crystal  space group  functional  result  expt.
Rb2Mg2Cr3O12  P213  r²SCAN+rVV10  density 3.40 g/cm³; energy above competing phases -20 meV/atom; cohesive energy 4.95 eV/atom  -
SrCuAl2Si  I4mm  isotropic Eliashberg theory in PBEsol  superconducting temperature by isotropic Eliashberg theory 0.0 K  -
KIO3  P21/m  r2SCAN  density 3.66 g/cm³; cohesive energy 3.09 eV/atom  density 3.89 g/cm³ (monoclinic)
BaSnS2  P21/c  r2SCAN  static permittivity 14.9  -